DFT results

monoclinic hafnium germanate (HfGeO4) [P21/c, No. 14], (001) slab by r²SCAN (remark: perhaps lowered by a distortion) => surface energy 0.7 J/m2
monoclinic Ge3 O8 Zn2 (010) [Cc, No. 9] by r²SCAN => surface energy 1.3 J/m2
tetragonal Ba2 Cd1 N2 [I4/mmm, No. 139] by r²SCAN => magnetization M 0.0 μ_B/atom
monoclinic ordered Zn5In0.5Ga1.5O8 (001) [P2/m, No. 10] by r²SCAN => surface energy 0.3 J/m2
antifluorite dilithium oxide by r²SCAN => shear modulus G 76 GPa, E 177 GPa [measured: Young's modulus 140 GPa (ceramic)]
monoclinic Al3 Fe10 Pt17 [P2/m, No. 10] by r²SCAN => magnetization M 1.2 μ_B/atom
monoclinic N3 Ta1 Ti2 [C2/m, No. 12] by r²SCAN => mean atomic volume 10 Å³ per atom
orthorhombic As1 B2 P1 [Cmmm, No. 65] by r²SCAN+rVV10 => formation enthalpy -0.2 eV atom⁻¹
cubic Ca1 Pd1 Te1 (100) [F-43m, No. 216] by RPBE => ΔE_H (RPBE) 0.59 eV
orthorhombic Ag1 F4 Y1 [Pnma, No. 62] by r²SCAN => STH level depth 3.14 eV, E_ST (hole) 1.44 eV
PdZr8As3Te9 [R-3m] by r²SCAN => formation enthalpy -1.1 eV atom⁻¹
tetragonal Ba3 Bi2 O6 [I4/mmm, No. 139] by HSE06 => calculated energy gap 1.1 eV
orthorhombic ordered Hg0.25Zn0.75S (210) [Pmn21, No. 31] by r²SCAN => surface energy 0.4 J/m2
hexagonal N1 Sn1 Ti2 [P63/mmc, No. 194] by OFR2 => mean atomic volume 14 Å³ per atom
ZnIn2GeN4 [Pna21] by DD-RSH-CAM with spin-orbit coupling => calculated energy gap 1.7 eV
monoclinic Ac2 Li1 Nb1 O6 (011) [P21/c, No. 14] by r²SCAN => surface energy 0.9 J/m2